DFT results

compound  system  method  remark  initial-state ΔBE(In 1s) vs. the In mean in the defect-free film [eV]  initial-state In 1s core-level shift (CLS) from the same atom's binding energy in the pristine structure [eV]
a-InGaZnO4  In atom (bonded to 5 O; 3.78 Å from the defect) at interstitial H (charge -1; as H on metal; nearest metals In at 1.9 Å, In at 2.0 Å, Zn at 3.3 Å, Zn at 3.3 Å and Ga at 3.3 Å)  r2SCAN meta-GGA  not checked against measurements; a learned potential made the glass; usually not the lowest form at this charge; without the cell's charged background, about 0.2 eV higher per unit of positive charge; with the core hole its sign may differ  0.17  -0.17